DFT results

- Zr$_2$Co$_2$Ni intermetallic (#71): TM (remark: doubtful: it includes the strain energy of another functional's geometry) ΔH$_f$ -0.28 eV per atom
- Bi$_2$Te$_3$O$_{10}$ (#15), under biaxial strain of -2.25% in the (001) plane, other dimensions fixed: MACE-MPA-0 (machine-learned potential) (remark: doubtful: it relaxed to a cell whose proportions differ from the given one's by over 8%) E(ε) − E(0) 3.598 meV per atom, avg. in-plane stress (+ = tension) -1.597 GPa